DFT results

With DFT-PBEsol, we obtain for monoclinic Ti$_{3}$AlCrN$_{5}$ (Cm) a mean density of states in a window of roughly ±0.4 eV centred on E$_{F}$ of 0.328 states/eV per atom, a spin polarization ratio near the Fermi energy of -13.96 %, a highest spin magnetic moment among all atomic sites of 1.151 Bohr magnetons and a mixing energy relative to Ti$_{3}$Cr$_{2}$N$_{5}$ and Ti$_{3}$Al$_{2}$N$_{5}$ in the C2/m structure of -11.55 meV atom⁻¹.

With rev-vdW-DF2, we obtain for a free-standing 2D crystal of GeBiSbTe4 (R3m, no. 160) (2 layers) (remark: doubtful) an electron affinity of 4.35 eV.

With DFT-PBE, we obtain for the (010) surface plane of orthorhombic In$_{4}$GaPAs$_{4}$ (Imm2) (4.2 Å film) (remark: doubtful: it includes the strain energy of another functional's geometry) a surface energy of 0.39 J m-2.

With DFT-PBE, we obtain for InGaN2 (R-3m) a lattice constant a of 3.175 Å and a length of lattice vector c of 15.63 Å.

Calculations on chlorine on the oxygen site (Cl$_{O}$) in rhombohedral magnesium oxide (R$\bar{3}$m) (under -2.4% of biaxial strain in the (111) plane, 1 in 16) with SevenNet-l3i5 (machine-learned potential) yield a substitution energy E$_{sub}$ of 6.35 eV.

With DFT-PBEsol, we obtain for a film, in (10$\bar{1}$0) orientation, of PdCrSb$_{2}$ (about 7 Å thick, with P for the outermost Sb) a magnetization M of 0.64 μB per atom.

Calculations on magnesium on the silver site (Mg$_{Ag}$) in cubic Li$_{2}$AgSn (F$\bar{4}$3m) (1 in 8) with DFT-r2SCAN yield a mean density of states in a window of roughly ±0.4 eV centred on E$_{F}$ of 0.243 states/eV per atom.

With DFT-PBEsol, we obtain for the (11$\bar{2}$0) surface plane of hexagonal La$_{2}$Au$_{2}$SnAs (P$\bar{6}$m2) (7.0 Å film) a WF of 3.74 eV.